{"compound": "rock-salt magnesium monoxide", "system": "magnesium–oxygen divacancy (V_{Mg}–V_{O}), defect charge of 0", "method": "DFT (r2SCAN)", "remark": "such values missed their lab check, which had only other elements; the frozen core may make Mg's shifts 10 to 20% too large", "Mg 2p binding-energy shift from the defect-free crystal in the initial-state approximation (average of 4 atoms 2.5 Å from the defect center) [eV]": 0.33, "Mg 2p binding-energy shift from the defect-free crystal in the initial-state approximation (average of 2 atoms 3.1 Å from the defect center) [eV]": -0.22, "Mg 2p XPS binding energy shift from the pristine host (initial-state approximation, one atom 3.3 Å away from the defect center) [eV]": 0.51, "Mg 2p binding-energy shift from the defect-free crystal in the initial-state approximation (average of 4 atoms 3.7 Å from the defect center) [eV]": -0.22, "Mg 2p XPS binding energy shift from the pristine host (initial-state approximation, one atom 5.3 Å away from the defect center) [eV]": -0.44}